DFT results

amorphous SiO2 with 4.1 OH per nm², SiH2I2 adsorbed, 1.45 nm² cell / transition-state theory on r2SCAN+rVV10 (remark: not checked against measurements; one patch of a glass that a learned potential made; the slab has a lower form) / Ea(molecular desorption, 250 °C) in the Arrhenius rate law 0.58 eV / log10 of the pre-exponential factor for molecular desorption in s⁻¹ at 250 °C 16.7 / log10[k_des,mol (s⁻¹)] at 150 °C 9.7 / log10[k_des,mol (s⁻¹)] at 250 °C 11.1 / log10[k_des,mol (s⁻¹)] at 350 °C 12.0 / log10[k_des,mol (s⁻¹)] at 450 °C 12.6
isolated W adatom on strained Mo(110) (in-plane εxx = εyy = −1.5%) / r2SCAN+rVV10 / nearest-neighbor Mo distance at the lowest-energy site 2.41 angstrom / adsorption height at the most stable site, measured from the clean surface's topmost atom 1.83 angstrom / Bader charge in the most favourable adsorption site -0.19 e / unsigned Hirshfeld spin moment of the adatom in its ground-state adsorption site 0.00 Bohr magnetons
amorphous In-Ga-Zn oxide (In:Ga:Zn = 2:1:2), O atom (bonded to 1 In, 1 Ga and 1 Zn; 3.52 Å from the defect) at an O vacancy holding two H (charge +2; as one H on metal and a hydroxyl; the missing O was bonded to 2 In and 2 Zn; nearest metals In at 2.2 Å, In at 2.6 Å, Zn at 2.7 Å, Zn at 3.0 Å and In at 3.8 Å) / r²SCAN (remark: such values missed their lab check; a learned potential made the glass; the structure isn't a minimum in HSE06) / ¹⁷O quadrupole coupling constant (C_Q) 4.18 MHz / η (EFG) 0.30
polar Pca2₁ orthorhombic ZrO₂, (011) layer biaxially strained by +3% / r2SCAN+rVV10 / volume per cation 35.18 Å³ / mean anion polar displacement (fluorite reference) 0.248 angstrom / (σxx + σyy)/2 with z along the plane normal, tensile positive 9.0 GPa
bare α-Al2O3(0001), C atom (in C3H5O2; bonded to 2 O and C) of reacted EtCOOH (split into C3H5O2 (on Al) and H (on O)), coverage 0.73 per nm² / PBEsol ΔSCF on r2SCAN+rVV10 geometries (remark: not checked against measurements; other products may be lower; less sure, as electrons probably drifted into a level that the hole pulls down) / core-level C 1s binding-energy shift (relative to C bonded to 2 O and C in gaseous EtCOOH) -1.21 eV
the gas-phase reaction CHCCHCCF2 → CHCCHCCF + F / ωB97M-V//PBE0-D3(BJ) (remark: not checked against measurements) / molar reaction enthalpy at 298 K 457.3 kJ mol⁻¹
o-HfO₂ (space group #29), point defect V_{Hf}, charge -1, spin 1/2, about C1 symmetry, nucleus: Hf with 7 O at 2.02 to 2.40 Å, 2.4 Å from the atom with the most spin / DD-PBE0 on HSE06 geometries (remark: the state is in doubt; the electron may be partly the host's own) / atomic spin population (Voronoi partitioning) 0.001 electrons
O at the symmetric (101̄1)[12̄10] tilt GB in Ru (hcp), interstitial impurity, 7.6 impurity atoms per nm² / r2SCAN + Landauer transport (remark: this method missed its lab check on pure metals' clean boundaries; may not be converged) / segregation-induced change in GB specific resistance 0.29 fΩ m² / Sharvin-corrected specific resistance 0.574 fΩ m² / ⟨R⟩, average electron reflection probability 48.2 % / area-normalised Landauer conductance, G/A 0.8399 ×10¹⁵ S/m²
the reaction OBO* → BO* + O* on Rh(111) / harmonic transition-state theory on r2SCAN+rVV10//rev-vdW-DF2 (remark: the same calculation in rev-vdW-DF2 missed its lab check on barriers; the slab's lower magnetic state isn't used) / decadic logarithm of the forward rate coefficient in s⁻¹ at 200 °C -2.3 / decadic logarithm of the forward rate coefficient in s⁻¹ at 300 °C 0.3 / decadic logarithm of the forward rate coefficient in s⁻¹ at 400 °C 2.1 / log10 of the backward rate constant in site⁻¹ s⁻¹ at 300 °C and unit coverages 4.8
amorphous MgSiO3, reaction Si-O + NH3 → Si-NH2 + H-O of one molecule with one Si-O bond, at one 1.62 Å bond picked as typical, with the attacked Si bonded to 4 O, and the leaving O to 1 Si and 3 Mg at angles of 80°, 128° and 139° to the bond / PBE0-D3(BJ) on r2SCAN+rVV10 geometries (remark: not checked against measurements; a learned potential made the glass; other bonds change too; the search is unsure in glasses with a metal; counted from a lower form of the glass) / pre-reactive complex energy relative to the separated reactants (free molecule and empty glass) 0.88 eV
bare amorphous InGaZnO4, surface Zn atom (bonded to 2 O, and to Ru of the adsorbate; 0.9 Å below the adsorbate-free surface's top heavy atom) beside intact adsorbed Ru(EtCp)2, coverage 0.86 per nm² / HSE06 ΔSCF on r2SCAN+rVV10 geometries (remark: its lab check passed, but had no case like this; one small patch, and a learned potential made the glass; its calibration, in a metal, may not carry over; a bond of the surface opens) / binding energy Eb of the zinc 2p3/2 level with respect to the vacuum level of the surface without adsorbates (calibrated to one measured line) 1027.75 eV
the gas-phase dissociative ionization e⁻ + AlHF → AlF⁺ + H + 2 e⁻ / PBE0-D3(BJ)//ωB97X-D3(BJ) (remark: not checked against measurements) / thermochemical onset at 0 K 11.03 eV